First-principles data

With ωB97X-D3(BJ), we obtain for the entrance-channel complex of the gas-phase In(CH3)3 + Zn(C2H5)2 → In(C2H5)(CH3)2 + Zn(C2H5)(CH3) exchange reaction (singlet) a Zn–C distance (bond formed in the reaction) of 2.89 Å and a Mayer bond order (MBO) of the Zn–C bond created during the reaction of 0.08.
Calculations on a surface O atom (bonded to Si, and to Hf of the adsorbate; 0.3 Å below the adsorbate-free surface's top heavy atom) beside the adsorbed product of the step O-Hf(OMe)3* → O-HfH(OMe)2* + H2C=O (earlier: Hf(OMe)4 monomer binds at O-H and loses OMe as MeOH) on (101)-oriented α-cristobalite SiO2 with a single-silanol surface concentration of 4.9 × 10¹⁴ cm⁻² (coverage 0.61 per nm²) with r2SCAN on r2SCAN+rVV10 geometries (remark: the product may have lower forms) yield a ground-state QTAIM charge of O of -1.45 e and a Bader charge on O in the core-hole state, including the charge of the hole of -0.82 e.
With LDA, we obtain for Hf0.5Zr0.5O2 (Pca2₁) (clamped to the polar phase's (111) plane at -2% biaxial strain, in its own lowest orientation, one quasi-random Hf16Zr16O64 cell) (remark: not checked against measurements) a shortest cell edge in the pseudocubic setting of 4.968 Å, an intermediate axis length of the pseudocubic unit cell of 4.978 Å and a longest cell edge in the pseudocubic setting of 5.151 Å.
Calculations on the point defect V_N in wurtzite aluminum nitride (charge +2, spin 1/2, about C3v symmetry, nucleus: Al with 4 N at 1.86 to 1.93 Å, 5.1 Å from the atom with the most spin, mean of 3 alike) with PBEsol on HSE06 geometries (remark: the isotropic part lacks core polarization) yield a ²⁷Al isotropic hyperfine coupling constant of 3.35 MHz and a ²⁷Al dipolar hyperfine coupling b (A∥ = a_iso + 2b) of 0.45 MHz.